crystal; symmetry; functional; electron DOS effective mass [m0]; CB effective density of states at room temperature [cm^-3]; energy distance to the next-lowest conduction band with the same spin orientation [eV]; energy of the opposite-spin conduction band minimum above the CBM [eV]; m_h* [m0]; hole density-of-states effective mass [m0]
FeGaSbO6; C2/c; r²SCAN+U; 1.7; 5.5e+19; 0.04; 1.96; 2.3; 2.5